Q: What does HSE03 give for ordered Cd0.25Mg0.75S [Pmm2]?
A: The onset of strong absorption (10 per μm) is 4.404 eV, the reflectance at 589 nm is 13.11 %, the refractive index at 589 nm is 2.135, the extinction coefficient at 589 nm is 0.000, the refractive index at 193 nm is 2.771 and the extinction coefficient at 193 nm is 1.265.

Q: What does DFT (PBEsol) give for Cu2CdSiO2Te2 [C2]?
A: The onset of strong absorption (10 per μm) is 1.807 eV, the reflectance at 589 nm is 38.03 %, the refractive index at 589 nm is 4.001, the extinction coefficient at 589 nm is 0.903, the refractive index at 193 nm is 1.592 and the extinction coefficient at 193 nm is 1.854.

Task: estimate the DFT (r2SCAN) result for LaScAl2O6 [P-3m1] (+1.5% uniaxial strain along [11-20]).
Answer: onset of strong absorption (10 per μm) 5.058 eV, reflectance at 589 nm 11.26 %, refractive index at 589 nm 2.010, extinction coefficient at 589 nm 0.000, refractive index at 193 nm 2.247 and extinction coefficient at 193 nm 0.551

Task: estimate the DFT (r2SCAN) result for Au2GaAsSe4 [I-4].
Answer: onset of strong absorption (10 per μm) 1.184 eV, reflectance at 589 nm 40.83 %, refractive index at 589 nm 2.953, extinction coefficient at 589 nm 2.083, refractive index at 193 nm 2.024 and extinction coefficient at 193 nm 1.811

Q: What does r2SCAN+D3(BJ) give for Sc2S3 [R-3m]?
A: The onset of strong absorption (10 per μm) is 2.703 eV, the reflectance at 589 nm is 25.29 %, the refractive index at 589 nm is 3.023, the extinction coefficient at 589 nm is 0.000, the refractive index at 193 nm is 1.603 and the extinction coefficient at 193 nm is 1.420.

Task: estimate the DFT (r2SCAN) result for Ga2Al2NAs3 [P-4m2] ((001)-plane biaxial strain: +2.25%).
Answer: onset of strong absorption (10 per μm) 1.808 eV, reflectance at 589 nm 30.66 %, refractive index at 589 nm 3.316, extinction coefficient at 589 nm 0.708, refractive index at 193 nm 1.696 and extinction coefficient at 193 nm 2.808

Task: estimate the DFT (PBEsol) result for ordered Cs0.5Rb0.5IO3 [Pm] (constrained to the CsKI2O6 lattice).
Answer: onset of strong absorption (10 per μm) 3.173 eV, reflectance at 589 nm 15.60 %, refractive index at 589 nm 2.306, extinction coefficient at 589 nm 0.000, refractive index at 193 nm 1.882 and extinction coefficient at 193 nm 0.690

Q: What does DFT (r2SCAN) give for Sc2VAsO8 [Amm2]?
A: The onset of strong absorption (10 per μm) is 4.083 eV, the reflectance at 589 nm is 12.61 %, the refractive index at 589 nm is 2.101, the extinction coefficient at 589 nm is 0.000, the refractive index at 193 nm is 2.181 and the extinction coefficient at 193 nm is 1.038.

Task: estimate the DFT (r2SCAN) result for rhombohedral double perovskite Ba2BiSbO6 ((0001)-plane biaxial strain: -0.5%).
Answer: onset of strong absorption (10 per μm) 3.305 eV, reflectance at 589 nm 15.97 %, refractive index at 589 nm 2.332, extinction coefficient at 589 nm 0.000, refractive index at 193 nm 2.184 and extinction coefficient at 193 nm 0.828

Q: What does hybrid DFT (HSE06) give for PbBF5 [Pmn21] (on the lattice of BaBF5)?
A: The onset of strong absorption (10 per μm) is 7.098 eV, the reflectance at 589 nm is 4.806 %, the refractive index at 589 nm is 1.562, the extinction coefficient at 589 nm is 0.000, the refractive index at 193 nm is 1.871 and the extinction coefficient at 193 nm is 0.000.

Task: estimate the DFT (PBEsol) result for BaAgPSe4 [I-4] (on the lattice of BaAgPS4) (remark: doubtful: it relaxed to a cell whose proportions differ from the given one's by over 8%).
Answer: onset of strong absorption (10 per μm) 1.623 eV, reflectance at 589 nm 25.54 %, refractive index at 589 nm 2.736, extinction coefficient at 589 nm 0.860, refractive index at 193 nm 2.031 and extinction coefficient at 193 nm 1.438

Task: estimate the DD-RSH-CAM result for Y2ZnSnO6 [C2/m] (under 7.5 GPa).
Answer: onset of strong absorption (10 per μm) 7.584 eV, reflectance at 589 nm 9.389 %, refractive index at 589 nm 1.884, extinction coefficient at 589 nm 0.000, refractive index at 193 nm 2.177 and extinction coefficient at 193 nm 0.003

Q: What does DD-PBE0 give for NaCdF3 [R3c] (uniaxial [11-20] strain of +1%)?
A: The onset of strong absorption (10 per μm) is 9.393 eV, the reflectance at 589 nm is 2.170 %, the refractive index at 589 nm is 1.345, the extinction coefficient at 589 nm is 0.000, the refractive index at 193 nm is 1.404 and the extinction coefficient at 193 nm is 0.000.

Q: What does hybrid DFT (HSE06) give for Ca3CdO4 [Pmmm]?
A: The onset of strong absorption (10 per μm) is 5.069 eV, the reflectance at 589 nm is 9.455 %, the refractive index at 589 nm is 1.888, the extinction coefficient at 589 nm is 0.000, the refractive index at 193 nm is 2.192 and the extinction coefficient at 193 nm is 0.379.

Q: What does hybrid DFT (HSE06) give for Ca2La3YO8 [Amm2]?
A: The onset of strong absorption (10 per μm) is 5.673 eV, the reflectance at 589 nm is 12.81 %, the refractive index at 589 nm is 2.115, the extinction coefficient at 589 nm is 0.000, the refractive index at 193 nm is 2.997 and the extinction coefficient at 193 nm is 0.863.

Task: estimate the SCAN result for CaZnCdTeO6 [R3].
Answer: onset of strong absorption (10 per μm) 3.984 eV, reflectance at 589 nm 11.53 %, refractive index at 589 nm 2.028, extinction coefficient at 589 nm 0.000, refractive index at 193 nm 2.203 and extinction coefficient at 193 nm 0.461

Task: estimate the hybrid DFT (HSE06) result for Mg2Ga2O5 [P6_3/mmc] (constrained to the Mg2In2O5 lattice).
Answer: onset of strong absorption (10 per μm) 3.451 eV, reflectance at 589 nm 10.24 %, refractive index at 589 nm 1.941, extinction coefficient at 589 nm 0.000, refractive index at 193 nm 2.006 and extinction coefficient at 193 nm 0.444

Task: estimate the evGW0@r2SCAN result for CuAu-ordered CuInS2 [P-4m2] ((001)-plane biaxial strain: -0.8%).
Answer: onset of strong absorption (10 per μm) 2.118 eV, reflectance at 589 nm 25.49 %, refractive index at 589 nm 2.961, extinction coefficient at 589 nm 0.455, refractive index at 193 nm 2.552 and extinction coefficient at 193 nm 1.788
In experiments on unstrained CuInS2 (chalcopyrite, I-42d), the refractive index is 2.6.

Q: What does DFT (r2SCAN) give for LaYbH2O4 [Pm] ((100)-plane biaxial strain: -0.8%)?
A: The onset of strong absorption (10 per μm) is 5.444 eV, the reflectance at 589 nm is 10.22 %, the refractive index at 589 nm is 1.940, the extinction coefficient at 589 nm is 0.000, the refractive index at 193 nm is 2.475 and the extinction coefficient at 193 nm is 0.609.

Q: What does hybrid DFT (HSE06) give for BaSc2Te4O12 [P-1] (-1.2% uniaxial strain along [100])?
A: The onset of strong absorption (10 per μm) is 5.060 eV, the reflectance at 589 nm is 10.31 %, the refractive index at 589 nm is 1.946, the extinction coefficient at 589 nm is 0.000, the refractive index at 193 nm is 2.434 and the extinction coefficient at 193 nm is 0.818.

Task: estimate the DFT (r2SCAN) result for Na2LiCu3C6 [R32] (constrained to the Na2LiAu3C6 lattice).
Answer: onset of strong absorption (10 per μm) 2.287 eV, reflectance at 589 nm 19.71 %, refractive index at 589 nm 2.593, extinction coefficient at 589 nm 0.097, refractive index at 193 nm 1.570 and extinction coefficient at 193 nm 0.588

Task: estimate the DFT (r2SCAN) result for ordered W0.75Mo0.25O3 [I4mm] (uniaxial [100] strain of +2.4%).
Answer: onset of strong absorption (10 per μm) 2.001 eV, refractive index at 193 nm 1.385 and extinction coefficient at 193 nm 0.900

Task: estimate the LAK result for Mg2InSbO6 [R3].
Answer: onset of strong absorption (10 per μm) 4.331 eV, reflectance at 589 nm 9.573 %, refractive index at 589 nm 1.896, extinction coefficient at 589 nm 0.000, refractive index at 193 nm 2.024 and extinction coefficient at 193 nm 0.426

Q: What does hybrid DFT (HSE06) give for Al2F3 [C2/m] (constrained to the In2F3 lattice)?
A: The onset of strong absorption (10 per μm) is 1.604 eV, the reflectance at 589 nm is 59.42 %, the refractive index at 589 nm is 1.127, the extinction coefficient at 589 nm is 2.566, the refractive index at 193 nm is 1.501 and the extinction coefficient at 193 nm is 0.727.

Task: estimate the DFT (r2SCAN) result for orthorhombic AgInS2.
Answer: onset of strong absorption (10 per μm) 2.708 eV, reflectance at 589 nm 21.36 %, refractive index at 589 nm 2.692, extinction coefficient at 589 nm 0.247, refractive index at 193 nm 2.324 and extinction coefficient at 193 nm 1.554
As measured, AgInS2 (chalcopyrite, I-42d) has a refractive index of 2.5.

Task: estimate the hybrid DFT (HSE06) result for BiF3 [P63/mmc] (at 10 GPa).
Answer: onset of strong absorption (10 per μm) 7.073 eV, reflectance at 589 nm 8.344 %, refractive index at 589 nm 1.812, extinction coefficient at 589 nm 0.000 and extinction coefficient at 193 nm 0.000
In experiments on BiF3 (cubic, Fm-3m) at ambient pressure, the refractive index is 1.74 (at 589 nm).

Q: What does DD-r2SCANH give for Na2ZnSiSe4 [I-42m] (constrained to the Na2CdSiSe4 lattice)?
A: The onset of strong absorption (10 per μm) is 3.898 eV, the reflectance at 589 nm is 14.17 %, the refractive index at 589 nm is 2.208, the extinction coefficient at 589 nm is 0.000, the refractive index at 193 nm is 2.445 and the extinction coefficient at 193 nm is 1.149.

Task: estimate the hybrid DFT (HSE06) result for CdGeP2 chalcopyrite ((110)-plane biaxial strain: +2.4%).
Answer: onset of strong absorption (10 per μm) 2.470 eV, reflectance at 589 nm 31.96 %, refractive index at 589 nm 3.591, extinction coefficient at 589 nm 0.190, refractive index at 193 nm 1.922 and extinction coefficient at 193 nm 2.446
Experimentally, unstrained CdGeP2 (chalcopyrite, I-42d) has a refractive index of 3.15 (at 10600 nm).

Q: What does DFT (r2SCAN) give for 4H-ZnS ((11-20)-plane biaxial strain: +0.5%)?
A: The onset of strong absorption (10 per μm) is 4.158 eV, the reflectance at 589 nm is 18.18 %, the refractive index at 589 nm is 2.486, the extinction coefficient at 589 nm is 0.000, the refractive index at 193 nm is 2.961 and the extinction coefficient at 193 nm is 1.936.
As measured, unstrained ZnS (zincblende, F-43m) has a refractive index of 2.3.

Q: What does hybrid DFT (HSE06) give for CaBiO3 [R-3]?
A: The onset of strong absorption (10 per μm) is 2.158 eV, the reflectance at 589 nm is 28.89 %, the refractive index at 589 nm is 3.303, the extinction coefficient at 589 nm is 0.251, the refractive index at 193 nm is 2.547 and the extinction coefficient at 193 nm is 1.142.

Q: What does MS1 give for SrBi2O6 [P-31m] (uniaxial [11-20] strain of +3%)?
A: The onset of strong absorption (10 per μm) is 2.492 eV, the reflectance at 589 nm is 18.60 %, the refractive index at 589 nm is 2.498, the extinction coefficient at 589 nm is 0.198, the refractive index at 193 nm is 2.091 and the extinction coefficient at 193 nm is 0.663.

Task: estimate the DD-r2SCANH result for rhombohedral S [R-3] (-1.5% biaxial strain in the (11-20) plane).
Answer: onset of strong absorption (10 per μm) 4.812 eV, reflectance at 589 nm 15.91 %, refractive index at 589 nm 2.328, extinction coefficient at 589 nm 0.000, refractive index at 193 nm 2.497 and extinction coefficient at 193 nm 1.511
As measured, unstrained S (orthorhombic, Fddd) has a refractive index of 2.04 (at 589 nm, anisotropic crystal).